First-principles data

single H2O molecule on pristine unsupported hexagonal BL SiO2, sitting at its minimum in the opening
functional: r²SCAN+rVV10
average in-plane outward relaxation of the nearest O atoms away from the guest: -0.04 angstrom
average in-plane outward relaxation of the nearest Si atoms away from the guest: 0.00 angstrom

one He atom on free-standing monolayer 1H-WS2 with a vacancy of one W and three of its S neighbours (cut from the upper face), at the transition state for passing through
functional: r²SCAN+rVV10
remark: the defect has reconstructed, with an atom moved to another site
average in-plane outward relaxation of the nearest W atoms away from the guest: 0.03 angstrom
largest sheet-atom displacement: 0.72 angstrom
distortion energy of the sheet: 0.87 eV
total spin moment Ms: 0.00 μ_B